DFT results

Task: estimate the TM result for Sc2S (P-3m1).
Answer: volume 20.5 Å^3/atom